## GaSc31Se32S16 in C2/m, monoclinic
r²SCANh results
formation energy: -2.04 eV per atom

## Ba2La2Bi2Sb in R-3m
r²SCAN+rVV10 results
formation energy: -1.15 eV per atom

## RaBa(O2)2 in P21/m
r²SCAN+rVV10 results
formation energy: -2.08 eV per atom

## RaB2O4 in R-3
r²SCAN+rVV10 results
formation energy: -2.88 eV per atom

## pyrochlore iridate Ir2Sm2O7
r2SCAN results
formation energy: -2.25 eV per atom

## V2MgRb2Cs4PoO8 in P-3m1, trigonal
r2SCAN results
formation energy: -2.28 eV per atom

## W4Mg3Se4S4Cl6 in P3, trigonal
r²SCAN+rVV10 results
formation energy: -1.37 eV per atom

## Zr5CN4 in R-3m, rhombohedral
r2SCAN results
formation energy: -1.77 eV per atom

## CuTi3Si3 in Cmcm, orthorhombic
r2SCAN results
formation energy: -0.68 eV per atom

## In2PdCdTe4 in I-42m, tetragonal
r2SCAN results
formation energy: -0.40 eV per atom

## Cd2SiO4 in Fddd
r2SCAN results
formation energy: -2.07 eV per atom

## Al2CdAgLiS5 in C222, orthorhombic
r²SCAN+rVV10 results
formation energy: -1.07 eV per atom